DFT results

formula, case, functional, remark, "H binding energy at fixed charge state q = +1 (free-atom reference, positive = bound) [eV]", "H binding energy at fixed charge state q = 0 (free-atom reference, positive = bound) [eV]"
H-decorated In vacancy near the interface of amorphous HfO2 on amorphous In3GaZn2O8, "d_int = 3.2 Å (in a-In3GaZn2O8, from interface #1)", HSE, one site in one model; includes a wider rearrangement of the stack; not checked against measurements, 4.35, 4.65